Within HSE06+D3(BJ), a 2D sheet of Zr2TiSnTe8 in P2/m (1 layer thick) is found to have a computed band gap of 0.00 eV. Within DFT (PBEsol), a (100) thin film of RuIr2Co (~8 Å slab cut parallel to {110} of the tetragonal parent structure, with Ni occupying the outermost Ru sites) (remark: doubtful) is found to have a computed band gap of 0.00 eV. The (010) surface of BaRu2Ge2 in Fddd (15.7 Å film) was studied in r2SCAN+SOC, where its computed band gap equals 0.00 eV. Within hybrid DFT (HSE06), the (110) surface of TiRu3RhAl3 in P4mm (6.4 Å film) is found to have a computed band gap of 0.00 eV. Within hybrid DFT (HSE06), TaTiV3Cu in R3m is found to have a computed band gap of 0.00 eV. Zr4NbGa3 in I4/mcm was studied in hybrid DFT (HSE06), where its computed band gap equals 0.00 eV. Within mBEEF, a (001) slab of Ag6Al in C2/m (12.6 Å thin film) is found to have a computed band gap of 0.00 eV. The (10-10) surface of CoMoP2 in P63/mmc (14.2 Å film) was studied in HSE12, where its computed band gap equals 0.00 eV. Within HISS+SOC, a (110) slab of Zr2Pd2AlSb in I-42d (11.0 Å thin film) (remark: doubtful: the gap is so narrow that the bands may be crossed or inverted) is found to have a computed band gap of 0.11 eV. Within TM, RhZn2Ga in P21/m is found to have a computed band gap of 0.00 eV. AuCu2SiS4 in I-42m was studied in hybrid DFT (HSE06), where its computed band gap equals 0.00 eV. Zn2GaMg in P-1 was studied in HISS, where its computed band gap equals 0.00 eV.